First-principles data

When AlMe2Cl adsorbed on hydroxylated monoclinic HfO2(-111), with 2.3 terminal OH, 2.3 bridging OH and 2.3 H2O per nm² (coverage 0.76 per nm², intact) is calculated with ωB97M-V//r2SCAN+rVV10 (remark: not checked against measurements; counts from the monomer, though the vapour can be largely dimers; a bond of the surface opens), the electronic adsorption energy ΔE_ads, exothermic negative is -2.27 eV. When H₂S at the CH₃-terminated Si(111) surface, one CH₃ per topmost Si (molecular adsorption, coverage 0.87 nm⁻²) is calculated with RPBE-D3//r2SCAN+rVV10 (remark: not checked against measurements), the electronic adsorption energy ΔE_ads, exothermic negative is -0.14 eV. We ran HSE06-D3//r2SCAN+rVV10 on imidazole adsorbed on hydroxylated α-Al2O3(0001), with 15.3 bridging OH per nm² (coverage 0.73 per nm², intact) (remark: not checked against measurements) and found that its electronic adsorption energy ΔE_ads, exothermic negative is -0.72 eV. When SiH4 adsorbed on AlN(10-10), with one NH2 on each top Al and one H on each top N (coverage 1.08 per nm², intact) is calculated with RPBE-D3//r2SCAN+rVV10 (remark: not checked against measurements), the electronic adsorption energy ΔE_ads, exothermic negative is -0.24 eV. When MeSO3H adsorbed on Si0.5Ge0.5(100)-(2×1), with one H on each dimer atom (molecular adsorption, coverage 0.82 nm⁻²) is calculated with RPBE-D3//r2SCAN+rVV10 (remark: not checked against measurements; one random arrangement of the alloy), the electronic adsorption energy ΔE_ads, exothermic negative is -0.41 eV. When RuCp2 adsorbed on fluorinated anatase TiO2(101), with 5.2 terminal F and 5.2 bridging F per nm² (coverage 0.86 per nm², intact) is calculated with RPBE-D3//r2SCAN+rVV10 (remark: not checked against measurements; the gap nearly closes, so it's sensitive to the cell and method), the electronic adsorption energy ΔE_ads, exothermic negative is -0.95 eV. When RuO₄ on alpha-cristobalite SiO₂(101) bearing 4.9 surface Si-CH₃ groups per nm² (molecular adsorption, coverage 0.61 nm⁻²) is calculated with r2SCAN+rVV10 (remark: not checked against measurements; at best metastable, as a reacted form is lower in r2SCAN+rVV10), the electronic adsorption energy ΔE_ads, exothermic negative is -0.34 eV. When InEt3 adsorbed on bare amorphous InGaZnO4 (molecular adsorption, coverage 0.86 nm⁻²) is calculated with RPBE-D3//r2SCAN+rVV10 (remark: not checked against measurements; one small patch, and a learned potential made the glass; at best metastable, as a reacted form is lower in r2SCAN+rVV10), the electronic adsorption energy ΔE_ads, exothermic negative is -1.64 eV. When AlCl₃/a-Si₃N₄ (4.3 F nm⁻², 4.3 NH nm⁻²) (molecular adsorption, coverage 0.86 nm⁻²) is calculated with CCSD(T)-corrected RPA+rSE//r2SCAN+rVV10 (remark: not checked against measurements; one small patch, and a learned potential made the glass; counts from the monomer, though the vapour can be largely dimers; the surface is metastable, as it has a lower form), the electronic adsorption energy ΔE_ads, exothermic negative is -1.67 eV. We ran HSE06-D3//r2SCAN+rVV10 on Ge(100)-(2×1) with one OH and one H on each dimer (OH all on the same side of the row) and adsorbed AlCl₃ (molecular adsorption, coverage 0.78 nm⁻²) (remark: not checked against measurements; counts from the monomer, though the vapour can be largely dimers) and found that its electronic adsorption energy ΔE_ads, exothermic negative is -2.43 eV. We ran r2SCAN+rVV10 on NH3 adsorbed on bare Cu(110) (coverage 0.93 per nm², intact) (remark: this method missed its lab check) and found that its electronic adsorption energy ΔE_ads, exothermic negative is -1.02 eV. We ran rev-vdW-DF2 on iPrOH adsorbed on bare Co(0001) (molecular adsorption, coverage 1.19 nm⁻²) (remark: the same calculation in r2SCAN+rVV10 missed its lab check) and found that its electronic adsorption energy ΔE_ads, exothermic negative is -0.70 eV. When CH₂ on NH-terminated TiN(111), with 1 ML NH in the next-layer N sites (molecular adsorption, coverage 1.08 nm⁻²) is calculated with RPBE (remark: not checked against measurements; an idealized termination; at best metastable, as a reacted form is lower in r2SCAN+rVV10), the electronic adsorption energy ΔE_ads, exothermic negative is -2.04 eV. We ran RPBE//rev-vdW-DF2 on SiF₄_ad on the Si-terminated (112) facet of tetragonal MoSi₂ in the presence of 7.3 preadsorbed silicon atoms per nm² (in-plane cell area 1.24 nm²) (remark: the same calculation in rev-vdW-DF2 missed its lab check on clean surfaces; the search may have missed a lower arrangement of the layer) and found that its adsorbate binding energy (negative = attractive) is 0.11 eV and its adsorption energy relative to that on the clean surface (positive = destabilized) is 0.04 eV. We ran vdW-DF2 on hexafluorobutadiene adsorbed on bare Ti(0001) (molecular adsorption, coverage 0.84 nm⁻²) (remark: the same calculation in r2SCAN+rVV10 missed its lab check; at best metastable, as a reacted form is lower in r2SCAN+rVV10) and found that its electronic adsorption energy ΔE_ads, exothermic negative is -0.46 eV. When H₂(ads) on CoSi₂(111) with Si termination is calculated with optB88-vdW//rev-vdW-DF2 (remark: the same calculation in rev-vdW-DF2 missed its lab check), the adsorbate binding energy (negative = attractive) is -0.06 eV. We ran r2SCAN+rVV10 on SiHCl₃ adsorbed at the bare (010) face of β-Ga₂O₃ (molecular adsorption, coverage 0.73 nm⁻²) (remark: not checked against measurements; the surface is metastable, as it has a lower form; at best metastable, as a reacted form is lower in r2SCAN+rVV10) and found that its electronic adsorption energy ΔE_ads, exothermic negative is -2.04 eV. When TiF₄ adsorbate on the clean (111) surface of rhodium (molecular adsorption, coverage 1.01 nm⁻²) is calculated with r2SCAN+rVV10 (remark: this method missed its lab check), the electronic adsorption energy ΔE_ads, exothermic negative is -0.92 eV. We ran RPBE//rev-vdW-DF2 on SiH3CH3 adsorbed on Si-terminated C54-TiSi2(111) (remark: the same calculation in rev-vdW-DF2 missed its lab check) and found that its adsorbate binding energy (negative = attractive) is 0.19 eV and its formation energy (gas-phase references: CH₄, SiH₄, H₂) is 0.51 eV. We ran optB88-vdW//rev-vdW-DF2 on Ir(EtCp)(chd) adsorbed on Ir(111) (chd: 1,3-cyclohexadiene) (remark: the same calculation in rev-vdW-DF2 missed its lab check) and found that its adsorbate binding energy (negative = attractive) is -1.39 eV and its reaction energy of formation from solid iridium, gaseous CH₄ and gaseous H₂ is 12.80 eV. When GaMe3 adsorbed on a free monolayer of MoS2 (coverage 0.72 per nm², intact) is calculated with rev-vdW-DF2//r2SCAN+rVV10 (remark: not checked against measurements), the electronic adsorption energy ΔE_ads, exothermic negative is -0.47 eV. When SiH₃F adsorbed on the Si/Ti-terminated Ti₅Si₃(0001) surface is calculated with rev-vdW-DF2 (remark: this method missed its lab check; the program warned about an electronic state), the adsorbate binding energy (negative = attractive) is -2.54 eV and the formation energy (gas-phase references: HF, SiH₄, H₂) is -3.64 eV. We ran ωB97M-V//r2SCAN+rVV10 on SiH4 adsorbed on 4H-SiC(0001), with one OH on each top Si atom (coverage 1.02 per nm², intact) (remark: not checked against measurements; an idealized termination) and found that its electronic adsorption energy ΔE_ads, exothermic negative is -0.23 eV. We ran rev-vdW-DF2//r2SCAN+rVV10 on HCl adsorbed on GaAs(100)-(2×2), ending in As dimers with one H each (coverage 0.78 per nm², intact) (remark: not checked against measurements) and found that its electronic adsorption energy ΔE_ads, exothermic negative is -0.28 eV. When SiF2I2 adsorbed on Si-terminated IrSi(011) (axes b < a < c) is calculated with rev-vdW-DF2 (remark: this method missed its lab check), the adsorbate binding energy (negative = attractive) is -0.62 eV and the ΔEf [HF(g)/SiH₄(g)/HI(g)/H₂(g) reference] is -4.38 eV. We ran rev-vdW-DF2 on CH3 adsorbed on Al/Ni-terminated NiAl(110) precovered with 5.3 CH3 per nm² (0.94 nm² cell) (remark: this method missed its lab check on clean surfaces) and found that its adsorbate binding energy (negative = attractive) is -1.76 eV and its adsorption energy relative to that on the clean surface (positive = destabilized) is -0.08 eV. When RuO2 adsorbed on Ru(10-15) is calculated with rev-vdW-DF2 (remark: this method missed its lab check), the adsorbate binding energy (negative = attractive) is -6.56 eV and the reaction energy of formation from solid ruthenium, gaseous H₂O and gaseous H₂ is -0.53 eV. We ran HSE06-D3//r2SCAN+rVV10 on the MoOCl₄ adsorbate on an a-Si₂N₂O slab (areal densities in nm⁻²: NH₂ = 1.7, OH = 3.4, NH = 3.4) (molecular adsorption, coverage 0.85 nm⁻²) (remark: not checked against measurements; the gap nearly closes, so it's sensitive to the cell and method; one small patch, and a learned potential made the glass; the surface is metastable, as it has a lower form) and found that its electronic adsorption energy ΔE_ads, exothermic negative is -1.26 eV. We ran r2SCAN+rVV10 on atomic H adsorbed on θ-TaN(0001), with a full layer of NH in the places of the next N (coverage of 1.12 nm⁻²) (remark: not checked against measurements; an idealized termination) and found that its electronic adsorption energy ΔE_ads, exothermic negative is -2.46 eV and its adsorption energy relative to ½ H₂ is -0.13 eV. When C6H5NH2 adsorbed on bare Pt(111) (molecular adsorption, coverage 0.94 nm⁻²) is calculated with r2SCAN+rVV10 (remark: this method missed its lab check), the electronic adsorption energy ΔE_ads, exothermic negative is -2.67 eV. We ran rev-vdW-DF2 on GaMe3 adsorbed on bare β-Mo2N(001) (coverage 0.69 per nm², intact) (remark: the same calculation in r2SCAN+rVV10 missed its lab check; the surface is metastable, as it has a lower form) and found that its electronic adsorption energy ΔE_ads, exothermic negative is -2.05 eV. When MoF6 adsorbed on diamond(100)-(2×1), with one H on each dimer atom (coverage 0.99 per nm², intact) is calculated with rev-vdW-DF2//r2SCAN+rVV10 (remark: not checked against measurements; the gap nearly closes, so it's sensitive to the cell and method), the electronic adsorption energy ΔE_ads, exothermic negative is -0.46 eV.